Calculated properties

* Ta4N5 in I4/m, Zr on Ta's site: r2SCAN meta-GGA (remark: not checked against measurements) solution energy of Zr relative to bulk Zr and bulk Ta -1.33 eV
* titanium nitride in Fm-3m, Pᵢ center, most stable configuration, P on the site of a displaced N atom, 6 Ti and 2 N neighboring P, host N left off lattice positions, P from PH₃ with H₂ evolution: PBEsol on rescaled r2SCAN geometries (remark: not checked against measurements; the small cell strains the interstitial, raising its energy) solution energy E_sol excluding zero-point energy 8.27 eV, heat of solution with the ZPE correction calculated in r2SCAN 8.12 eV
* zirconium disilicide in Cmcm, Re_{Zr} center, Δμi ≤ 0 and vacancy E_f ≥ 0 as the only bounds on the rich limits, no limits from other compounds: optB86b-vdW on r2SCAN geometries (remark: not checked against measurements) Re impurity formation energy in the Zr-rich limit, referenced to bulk Re 3.35 eV, Re impurity formation energy in the Si-rich limit, referenced to bulk Re 1.34 eV
* tantalum carbide in Fm-3m, Mg_{Ta} center: PBEsol on r2SCAN geometries (remark: not checked against measurements) solution energy of Mg relative to bulk Mg and bulk Ta 1.60 eV
* Pd2Si in P-62m, Ti on Pd's site, the lowest of the inequivalent sites, rich limits set by the pure elements or spontaneous vacancies, ignoring other compounds: optB86b-vdW on r2SCAN geometries (remark: not checked against measurements) Ti impurity formation energy in the Pd-rich limit, referenced to bulk Ti 0.13 eV, Ti impurity formation energy in the Si-rich limit, referenced to bulk Ti -0.88 eV
* Ti₂AlN in P6₃/mmc, Ca_{Ti} center: r2SCAN meta-GGA (remark: not checked against measurements) solution energy of Ca relative to bulk Ca and bulk Ti 2.68 eV
* vanadium disilicide in P6₂22, helium trapped by the silicon vacancy, He at Si vacancy, 7 Si and 5 V neighbours, vacancy formation included, He gas and elemental Si references: r2SCAN+rVV10 on rescaled r2SCAN geometries (remark: not checked against measurements) solution energy E_sol excluding zero-point energy 4.32 eV, heat of solution with the ZPE correction calculated in r2SCAN 4.41 eV
* NiSi2 in Fm-3m, La on Si's site, rich limits set by the pure elements or spontaneous vacancies, ignoring other compounds: RPBE on r2SCAN geometries (remark: not checked against measurements) La impurity formation energy in the Ni-rich limit, referenced to bulk La 2.06 eV, La impurity formation energy in the Si-rich limit, referenced to bulk La 2.53 eV
* an extra Ag atom in amorphous La2Si2O7, charge 0, mean over cells' lowest sites: DD-PBE0 on r2SCAN geometries (remark: not checked against measurements; a learned potential made the glass; the glass settled further in some cells) solution energy (atomic Ag reference) 0.28 eV
* an extra Ni atom in amorphous La2Si2O7, charge 0, mean over cells' lowest sites: HSE06 on r2SCAN geometries (remark: not checked against measurements; a learned potential made the glass) solution energy (atomic Ni reference) -1.83 eV
* interstitial Y in amorphous Si₃N₄, q = +2, midgap Fermi level, mean over the most stable site in each supercell: r2SCAN+rVV10 on r2SCAN geometries (remark: not checked against measurements; a learned potential made the glass; the guest binds to a flaw of the glass in some cells; charge or spin leaves the guest in some cells; the glass settled further in some cells) solution energy relative to bulk Y -1.10 eV
* Os in P63/mmc, Au on Os's site: r2SCAN meta-GGA (remark: not checked against measurements) solution energy of Au relative to bulk Au 2.23 eV
* Hf in P63/mmc, Cd on Hf's site: PBEsol on r2SCAN geometries (remark: not checked against measurements) solution energy of Cd relative to bulk Cd 0.04 eV
* ScAl in Pm-3m, Nb_{Sc} center: RPBE on r2SCAN geometries (remark: not checked against measurements) solution energy of Nb relative to bulk Nb and bulk Sc 1.03 eV
* Ru2Al3 in I4/mmm, Zn on Ru's site: PBEsol on r2SCAN geometries (remark: not checked against measurements) solution energy of Zn relative to bulk Zn and bulk Ru 1.48 eV
* GeSe₂ in the amorphous state, one CO2 molecule, min.-energy site, 1 cell, d(center–nearest atom) = 1.73 Å in pristine glass, min. contact d(O···Se) = 3.04 Å: PBE0-D3(BJ) on r2SCAN+rVV10 geometries (remark: not checked against measurements; a learned potential made the glass; counted from a lower form of the glass) incorporation energy E_inc (free-gas reference, negative means bound) -0.42 eV
* tungsten mononitride in Pm-3m, Beᵢ center: RPBE on r2SCAN geometries (remark: not checked against measurements) solution energy of Be relative to bulk Be -0.75 eV
* niobium carbide in Fm-3m, Cr_{Nb} center: PBEsol on r2SCAN geometries (remark: not checked against measurements; the ideal crystal is unstable in this method) solution energy of Cr relative to bulk Cr and bulk Nb 2.02 eV
* iridium oxide in P4₂/mnm, Ga_{O} center: PBEsol on r2SCAN geometries (remark: not checked against measurements) defect formation energy of dissolved Ga, chemical potentials set by bulk Ga and O₂ 4.44 eV
* tungsten disilicide in I4/mmm, Cd_{Si} center: optB86b-vdW on r2SCAN geometries (remark: not checked against measurements; may not be converged with the cell's size) solution energy of Cd relative to bulk Cd and bulk Si 2.49 eV
* Ni₂Al₃ in P-3m1, Hf_{Al} center, energetically preferred site among the inequivalent ones: r2SCAN meta-GGA (remark: not checked against measurements) solution energy of Hf relative to bulk Hf and bulk Al 1.05 eV
* titanium silicon carbide in P6₃/mmc, Au_{Ti} center, energetically preferred site among the inequivalent ones: r2SCAN meta-GGA (remark: not checked against measurements) solution energy of Au relative to bulk Au and bulk Ti 4.44 eV
* pentatitanium trisilicide in P6₃/mcm, Fe_{Ti} center, lowest-energy inequivalent site, rich limits bounded by the elemental phases or spontaneous vacancy formation, competing compounds not considered: r2SCAN meta-GGA (remark: not checked against measurements) Fe impurity formation energy in the Ti-rich limit, referenced to bulk Fe 0.97 eV, Fe impurity formation energy in the Si-rich limit, referenced to bulk Fe -0.34 eV
* trimolybdenum silicide in Pm-3n, Ruᵢ center: PBEsol on r2SCAN geometries (remark: not checked against measurements) solution energy of Ru relative to bulk Ru 6.01 eV
* trinickel silicide in Pm-3m, Ge_{Ni} center: optB86b-vdW on r2SCAN geometries (remark: not checked against measurements) solution energy of Ge relative to bulk Ge and bulk Ni 0.63 eV
* rhodium silicide in Pnma, Be_{Si} center, Δμi ≤ 0 and vacancy E_f ≥ 0 as the only bounds on the rich limits, no limits from other compounds: r2SCAN meta-GGA (remark: not checked against measurements) Be impurity formation energy in the Rh-rich limit, referenced to bulk Be -0.53 eV, Be impurity formation energy in the Si-rich limit, referenced to bulk Be 1.16 eV
* hafnium carbide in Fm-3m, Mnᵢ center: optB86b-vdW on r2SCAN geometries (remark: not checked against measurements) solution energy of Mn relative to bulk Mn 6.51 eV
* amorphous Sc2O3, one Ar atom, at one cell's lowest site, centred 2.34 Å from the nearest atom of the undisturbed glass, closest contact Ar to Sc 2.56 Å: rev-vdW-DF2 on r2SCAN+rVV10 geometries (remark: not checked against measurements; a learned potential made the glass) incorporation energy E_inc (free-gas reference, negative means bound) 1.64 eV
* trinickel aluminide in Pm-3m, phosphorus trapped by the aluminum vacancy, vacancy creation plus P insertion beside 12 Ni, PH₃ dissociating to supply P and give off H₂, removed Al at the pure element's chemical potential: r2SCAN meta-GGA (remark: not checked against measurements; run without spin, though r2SCAN would give the crystal moments) solution energy E_sol excluding zero-point energy 0.54 eV, E_sol (with ZPE) 0.33 eV
* NbSi2 in P6222, Mo on Nb's site, rich limits set by the pure elements or spontaneous vacancies, ignoring other compounds: optB86b-vdW on r2SCAN geometries (remark: not checked against measurements) Mo impurity formation energy in the Nb-rich limit, referenced to bulk Mo 0.40 eV, Mo impurity formation energy in the Si-rich limit, referenced to bulk Mo -1.20 eV
* niobium nitride in P-6m2, Zr_{Nb} center: PBEsol on r2SCAN geometries (remark: not checked against measurements) solution energy of Zr relative to bulk Zr and bulk Nb -0.32 eV
* borosilicate glass with a 4:15 molar ratio of boron to silicon (model composition Si₃₀B₈O₇₂), one He atom, min.-energy site, 1 cell, d(center–nearest atom) = 2.92 Å in pristine glass, min. contact d(He···O) = 2.93 Å: r2SCAN+rVV10 (remark: not checked against measurements; the glass is a bond-switching model) incorporation energy E_inc (free-gas reference, negative means bound) -0.04 eV, zero-point energy (ZPE) contribution to the energy of solution 0.02 eV